- WAg$_2$Ni$_2$ in C2/m: AM05 N(E) within ~0.2 eV of E$_F$ 0.399 states/eV per atom